Formula; Functional; Remark; Electron barrier [eV]; Hole barrier [eV]
film of HfSi(110) on SrS(100); r²SCAN+rVV10 with HSE06 band edges; this method failed a lab check: a barrier's change between two metals on one substrate; 1.00; 2.42
film of TaO2(100) on rhombohedral Al2O3(0001); r²SCAN+rVV10 with HSE06 band edges; this method failed a lab check: a barrier's change between two metals on one substrate; 5.82; 2.38
film of Ru(10-10) on InF3(10-14); r²SCAN+rVV10 with HSE06 band edges; this method failed a lab check: a barrier's change between two metals on one substrate; 1.68; 4.75
film of Hf3Al3C5(0001) on AlAs(110); r²SCAN+rVV10 with HSE06 band edges; this method failed a lab check: a barrier's change between two metals on one substrate; 1.12; 0.859
P63/mmc C(0001) on Fm-3m K2O(111); r²SCAN+rVV10 with HSE06 band edges; this method failed a lab check: a barrier's change between two metals on one substrate; 2.52; 0.692
Fm-3m TiN(100) on R-3m KBiS2(10-14); r²SCAN+rVV10 with HSE06 band edges; this method failed a lab check: a barrier's change between two metals on one substrate; -0.0374; 1.73
Ni3Ge on Si(111); r²SCAN with HSE06 band edges; -; 0.598; 0.521
film of In(101) on BP(111)B, coincidence cell 2; r²SCAN+rVV10 with HSE06 band edges; this method failed a lab check: a barrier's change between two metals on one substrate; 1.29; 0.659